Calculated properties

* monoclinic Sc$_{3}$Ti$_{2}$TaN$_{6}$ (scandium titanium tantalum nitride) in C2/m, monoclinic: r²SCAN states at the Fermi level 0.33 per eV per atom
* triclinic C$_{12}$H$_{22}$CdN$_{4}$O$_{14}$ in P$\bar{1}$, triclinic: r2SCAN+rVV10 energy above hull 100 meV/atom, cohesive energy 4.60 eV/atom, density 1.98 g/cm³
* MoCrIr2 in Pmm2: r²SCAN calculated band gap with spin-orbit coupling 0.00 eV
* monoclinic C$_{5}$H$_{13}$ClN$_{2}$O$_{2}$ in P2$_{1}$, monoclinic: r2SCAN+rVV10 bulk over shear modulus 2.46, longitudinal sound speed 4.97 km/s, transverse sound speed 2.55 km/s, mean sound speed 2.86 km/s, Debye temperature 420 K, minimum lattice thermal conductivity 1.4 W/(m K)
* RbCaIBr2 in P4mm: r2SCAN + SOC valence spin splitting 0.00 meV, conduction spin splitting 0.00 meV
* monoclinic Ba$_{2}$UBe$_{2}$As$_{4}$ (barium uranium beryllium arsenide) in C2/m, monoclinic: r²SCAN states at Fermi level with spin-orbit coupling 0.27 per eV per atom
* monoclinic In$_{3}$AsTeSe$_{2}$ in Cm, monoclinic: HSE06 calculated least direct gap 1.15 eV, calculated band gap with spin-orbit coupling 1.08 eV, calculated least direct gap with spin-orbit coupling 1.08 eV
* tetragonal V-Fe-Co compound V$_{2}$FeCo in P4/mmm, tetragonal: r²SCAN magnetisation 0.30 T, spin polarisation at Fermi level -11 %
* monoclinic Pt$_{8}$Zn$_{2}$Ge (platinum zinc germanide) in C2/m, monoclinic: r²SCAN plasma frequency 3.64 eV, rms Fermi velocity 3.66 ×10⁵ m/s, resistivity times mean free path 15.3 ×10⁻¹⁶ Ω m², lowest plasma frequency 3.42 eV, highest plasma frequency 3.83 eV, resistivity times mean free path along best axis 13.1 ×10⁻¹⁶ Ω m²
* orthorhombic Sr-Ni-Sn compound Sr$_{2}$Ni$_{3}$Sn$_{5}$ in Ibam, orthorhombic: r²SCAN mean Bader charge (Sr) 1.35 e, mean Bader charge (Ni) -0.55 e, mean Bader charge (Sn) -0.21 e
* Sc2Mg3 in R-3m: r²SCAN plasma frequency 3.39 eV, rms Fermi velocity 4.04 ×10⁵ m/s, resistivity times mean free path 18.7 ×10⁻¹⁶ Ω m², lowest plasma frequency 3.32 eV, highest plasma frequency 3.52 eV, resistivity times mean free path along best axis 18.3 ×10⁻¹⁶ Ω m²
* tetragonal La$_{8}$SiBi$_{5}$ in I$\bar{4}$, tetragonal: r2SCAN+rVV10 sizes of spin moments (with spin-orbit coupling, La) 0.20 μB, net spin moment (with spin-orbit coupling) 3.89 μB per formula unit